DFT results

formula & system & functional & remark & result \\
\hline
gaseous NiOI & name: iodooxonickel & ωB97X-D3(BJ) & - & Ni–O interatomic distance 1.644 Å; Ni–I interatomic distance 2.409 Å; angle between the Ni–I and Ni–O bonds 180 ° \\
gaseous NiO⁻ & quartet, anion of: nickel monoxide & ωB97X-D3(BJ) & a ground state's spin is unsure & Ni–O interatomic distance 1.657 Å \\
reactant complex of the gas-phase protolysis Ni(acac)2 + HCl → Ni(acac)Cl + Hacac & triplet; Hacac: acetylacetone (enol), acac: acetylacetonate & ωB97X-D3(BJ) & - & Ni–O distance (bond broken in the reaction) 1.93 Å; Mayer bond index of the Ni-O bond that the reaction cleaves 0.96; H–Cl distance (bond broken in the reaction) 1.31 Å; Mayer bond index of the H-Cl bond that the reaction cleaves 0.92; r(Ni–Cl) for the bond made in the reaction 4.16 Å; bond order (Mayer) of the Ni–Cl bond formed on going from reactants to products 0.00 \\
gaseous Ni(dmap)2 & dmap: 1-dimethylamino-2-propoxo & PBE0-D3(BJ) & a ground state's spin is unsure & d(Ni-O), centre to ligand 1.834 Å; d(Ni-N), centre to ligand 1.952 Å; intrinsic atomic orbital charge on the central Ni 0.96 e; net Bader charge on the Ni center 1.00 e \\
gaseous Ni(O2CH) & name: (formato)nickel & ωB97X-D3(BJ) & - & central atom–ligand distance d(Ni–O) 2.022 Å; ∠O–Ni–O 66 ° \\
gaseous Ni(dmamp)2⁺ & doublet, cation of: bis(1-dimethylamino-2-methyl-2-propoxo)nickel & ωB97X-D3(BJ) & - & central atom–ligand distance d(Ni–O) 1.740 Å; central atom–ligand distance d(Ni–N) 1.939 Å; ∠N–Ni–N 178 °; min ∠N-Ni-O 89 °; largest nitrogen–nickel–oxygen bond angle 91 °; ∠O–Ni–O 175 ° \\
gaseous Ni(OAc)2⁺ & doublet, cation of: bis(acetato)nickel & ωB97X-D3(BJ) & - & central atom–ligand distance d(Ni–O) 1.853 Å; narrowest O–Ni–O angle 70 °; widest O–Ni–O angle 180 ° \\
gaseous Ni(OH)2 & name: dihydroxonickel & ωB97X-D3(BJ) & - & central atom–ligand distance d(Ni–O) 1.734 Å; ∠O–Ni–O 180 ° \\